Computed values

| compound | case | theory | remark | result |
|---|---|---|---|---|
| gaseous Mo(CO)5 | name: pentacarbonylmolybdenum | binary-encounter-Bethe (BEB) theory on Hartree-Fock orbitals with an ωB97M-V threshold | not checked against measurements; its ionization threshold is unsure; Hartree-Fock's electronic state may differ from DFT's | total electron-impact ionization cross section at 10 eV 0.932 Å²; total electron-impact ionization cross section at 12 eV 1.93 Å²; total electron-impact ionization cross section at 15 eV 3.17 Å²; total electron-impact ionization cross section at 20 eV 5.66 Å²; total electron-impact ionization cross section at 30 eV 11.1 Å²; total electron-impact ionization cross section at 50 eV 16.2 Å² |
| Zr on an Al site at the Σ9 (221)[1-10] symmetric tilt grain boundary of CsCl-structured NiAl | most stable solute configuration, Γ = 1/0.74 atoms/nm² | r²SCAN | - | shortest Zr-Ni distance from the solute 2.58 Å; shortest Zr-Al distance from the solute 2.94 Å; Voronoi volume of the Zr solute 14.7 Å³ |